DFT results

Calculations on C4H8N2O2Se (P-1, triclinic) (+1% (010) biaxial strain) with r²SCAN+D3(BJ) yield an E_strain of 0.095 meV atom⁻¹ and a direction-averaged in-plane stress σ_ip (positive for tension) of 0.214 GPa.

Calculations on calcium nickel arsenide (CaNi2As2) (P4/nmm, tetragonal) (-1.5% (001) biaxial strain) with DFT (PBEsol) yield an E_strain of 3.694 meV atom⁻¹ and a direction-averaged in-plane stress σ_ip (positive for tension) of -2.273 GPa.

With MACE-MPA-0 (machine-learned potential), we obtain for hafnium titanium molybdenum silicide (HfTi4MoSi4) (P4/m, tetragonal) (under uniaxial strain of +2.4% in the [110] direction, other dimensions fixed) an E_strain of 8.114 meV atom⁻¹ and a uniaxial stress (tension positive) of 6.809 GPa.

Calculations on Au3Mg (I4/mmm) (+2% uniaxial strain along [001]) with MACE-MPA-0 (machine-learned potential) yield an E_strain of 1.267 meV atom⁻¹ and a uniaxial stress (tension positive) of 1.175 GPa.